Computed values

MgO, Nb incorporated on the Mg sublattice, neutral, 3 unpaired electrons
functional: DFT-PBEsol
direction-independent on-site spring constant k of niobium: 22.3 eV/Å²

zinc-blende GeSi, Nb incorporated on the Si sublattice, ordered model, charge -1, 2 unpaired electrons
functional: hybrid DFT (HSE06)
remark: from a small supercell, whose images affect the defect strongly
direction-independent on-site spring constant k of niobium: 14.1 eV/Å²

ZnInGaO4 in R3m, Nb on Ga's site, ordered model, charge +2
functional: hybrid DFT (HSE06)
remark: its small supercell probably lowers the symmetry
Nb self-force constant along the softest principal axis: 29.5 eV/Å²
middle eigenvalue of the on-site force-constant matrix of Nb: 43.4 eV/Å²
largest eigenvalue of the on-site force-constant matrix of Nb: 43.4 eV/Å²

beta-SiC, Nb incorporated on the C sublattice, charge +1, Nb relaxed off the site
functional: DFT-PBEsol
remark: from a small supercell, whose images affect the defect strongly
Nb self-force constant along the softest principal axis: 14.1 eV/Å²
middle eigenvalue of the on-site force-constant matrix of Nb: 31.9 eV/Å²
largest eigenvalue of the on-site force-constant matrix of Nb: 31.9 eV/Å²

monoclinic Ga<sub>2</sub>O<sub>3</sub>, Nb incorporated on the Ga sublattice, octahedral Ga site, charge +2
functional: DFT (r2SCAN)
Nb self-force constant along the softest principal axis: 24.5 eV/Å²
middle eigenvalue of the on-site force-constant matrix of Nb: 28.6 eV/Å²
largest eigenvalue of the on-site force-constant matrix of Nb: 34.9 eV/Å²

GaAs, Nb incorporated on the Ga sublattice, neutral, 2 unpaired electrons
functional: hybrid DFT (HSE06)
remark: from a small supercell, whose images affect the defect strongly
direction-independent on-site spring constant k of niobium: 13.8 eV/Å²

C in Fd-3m, Nb on a lattice site, charge +1, Nb relaxed off the site
functional: hybrid DFT (HSE06)
remark: from a small supercell, whose images affect the defect strongly
Nb self-force constant along the softest principal axis: 34.5 eV/Å²
middle eigenvalue of the on-site force-constant matrix of Nb: 71.0 eV/Å²
largest eigenvalue of the on-site force-constant matrix of Nb: 71.0 eV/Å²